First-principles data

At the GGA-PBE level, LaCeBr6 [P-6] (+1% uniaxial strain along [11-20]) shows a magnetic moment of 0.12 μB/atom.
At the WC level, hexagonal Ti6VSiC4 [P-6m2, no. 187] (biaxially strained by +3% in the (10-10) plane) (remark: doubtful: the run may have ended in a false, metastable or unconverged electronic or spin state) shows a magnetic moment of 0.00 μB/atom.
At the vdW-DF-cx level, trigonal WVSeTe3 [P3m1, no. 156] (keeping the WMoSeTe3 lattice) shows a magnetic moment of 0.14 μB/atom.
According to r²SCAN, tetragonal PbCr2GeO6 [P4mm, no. 99] has a magnetic moment of 0.40 μB/atom.